{"compound": "MgCd2Zn3S6", "space_group": "P31m", "system": "(10-10) surface, 17.6 Å film", "method": "HSE06 hybrid DFT", "calculated bandgap energy [eV]": 3.21}
{"compound": "ordered Cd₀.₈Zn₀.₂S", "space_group": "R3m", "system": "(112̄0) surface plane, 8.1 Å thin film", "method": "DFT-LDA", "ionization potential (IP) [eV]": 6.21}
{"compound": "Sn5GeSe12", "space_group": "C2", "method": "PET-OMat-S+D3(BJ) (machine-learned potential)", "formation energy per atom [eV per atom]": -0.25}
{"compound": "Ir₇Nb₅", "space_group": "Pmm2", "system": "Vac_Nb⁰ center (site 1 of 3), supercell of 24 atoms, under iridium-rich conditions", "method": "DFT (PBEsol)", "defect formation energy [eV]": 1.62}
{"compound": "Ti4MnRh3", "space_group": "P4/mmm", "system": "(110) surface, 10.5 Å film", "method": "DFT (PBEsol)", "work function [eV]": 4.44}
{"compound": "sodium monouranate", "space_group": "Pbam", "system": "N_O center (5-fold site), with 12.5% nitrogen", "method": "DFT (PBEsol)", "remark": "doubtful", "total magnetic moment per cell [μB]": 0.250, "maximum atom-resolved spin moment [μB]": 0.077}
{"compound": "CaCuO₂", "space_group": "Cmmm", "system": "Vac_Ca⁰ center, 32 atoms per supercell, pure elements as reference", "method": "DFT-LDA", "remark": "doubtful: it includes the strain energy of another functional's geometry", "defect formation energy [eV]": 8.62}
{"compound": "Br₄Cs₂Mg", "space_group": "I4/mmm", "method": "DFT (PBEsol)", "volume [A^3/atom]": 35.7}